{"formula": "Ba2TiO4", "sg": "P21/c", "case": "Sm on Ba's site, site 4e at 0.03 -0.0 0.3", "xc": "r2SCAN with HSE06 band edges", "non-4f unpaired-electron count for net charge +1": 0.00, "non-4f unpaired-electron count for net charge 0": 1, "non-4f unpaired-electron count for net charge -1": 0.00, "non-4f unpaired-electron count for net charge -2": 1}
{"formula": "NaErO2", "sg": "C2/c", "case": "Mg on Er's site, site 4e at 0 0.31 0.25", "xc": "r2SCAN with HSE06 band edges", "remark": "further charges may be stable", "non-4f unpaired-electron count for net charge 0": 1, "non-4f unpaired-electron count for net charge -1": 0.00}
{"formula": "Cu2BeSiTe4", "sg": "I-42m", "case": "Sm on Cu's site", "xc": "r2SCAN+rVV10 with HSE06 band edges", "remark": "further charges may be stable", "non-4f unpaired-electron count for net charge +2": 0.00, "non-4f unpaired-electron count for net charge +1": 1, "non-4f unpaired-electron count for net charge 0": 0.00}
{"formula": "CaAu2O4", "sg": "I4_1/a, #88", "case": "Tm atom occupying a Ca lattice site", "xc": "r2SCAN with HSE06 band edges", "remark": "further charges may be stable", "non-4f unpaired-electron count for net charge +1": 0.00, "non-4f unpaired-electron count for net charge 0": 1}
{"formula": "Mg2HfO4", "sg": "C2/m, #12", "case": "Dy atom occupying a Mg lattice site", "xc": "r2SCAN with HSE06 band edges", "remark": "further charges may be stable", "non-4f unpaired-electron count for net charge +1": 0.00, "non-4f unpaired-electron count for net charge 0": 1}
{"formula": "CsPrS2", "sg": "R-3m, #166", "case": "Pr-on-Cs antisite defect", "xc": "r2SCAN+rVV10 with HSE06 band edges", "remark": "further charges may be stable", "non-4f unpaired-electron count for net charge +2": 0.00, "non-4f unpaired-electron count for net charge +1": 1}
{"formula": "SnGeO4", "sg": "I4_1md, #109", "case": "Ho atom occupying a Sn lattice site", "xc": "r2SCAN with HSE06 band edges", "remark": "further charges may be stable", "non-4f unpaired-electron count for net charge 0": 1, "non-4f unpaired-electron count for net charge -1": 0.00}
{"formula": "Mg2In2Se5", "sg": "P-3m1, #164", "case": "Pr atom occupying an In lattice site", "xc": "r2SCAN+rVV10 with HSE06 band edges", "non-4f unpaired-electron count for net charge +1": 1, "non-4f unpaired-electron count for net charge 0": 0.00}
{"formula": "Ca5Si2N6", "sg": "C2/m, #12", "case": "Tm atom occupying a Ca lattice site, site 4i at 0.09 0 0.71", "xc": "r2SCAN with HSE06 band edges", "remark": "further charges may be stable", "non-4f unpaired-electron count for net charge +1": 0.00, "non-4f unpaired-electron count for net charge 0": 1}
{"formula": "AgCu2NbSe4", "sg": "P-42m, #111", "case": "Gd atom occupying an Ag lattice site", "xc": "r2SCAN+rVV10 with HSE06 band edges", "non-4f unpaired-electron count for net charge +2": 0.00, "non-4f unpaired-electron count for net charge +1": 1, "non-4f unpaired-electron count for net charge -1": 1}
{"formula": "Cu2GaBS4", "sg": "I-4, #82", "case": "Sm atom occupying a Cu lattice site, site 2c at 0 0.5 0.25", "xc": "r2SCAN with HSE06 band edges", "remark": "further charges may be stable", "non-4f unpaired-electron count for net charge +2": 0.00, "non-4f unpaired-electron count for net charge 0": 0.00, "non-4f unpaired-electron count for net charge -2": 0.00, "non-4f unpaired-electron count for net charge -3": 1}
{"formula": "Mg6SnO8", "sg": "Fm-3m, #225", "case": "Ho atom occupying a Mg lattice site", "xc": "r2SCAN with HSE06 band edges", "remark": "further charges may be stable; The perfect crystal gains by a distortion that a defect or a carrier set off in another calculation, so it is probably unstable at 0 K, and these numbers are for the undistorted form", "non-4f unpaired-electron count for net charge +1": 0.00, "non-4f unpaired-electron count for net charge 0": 1}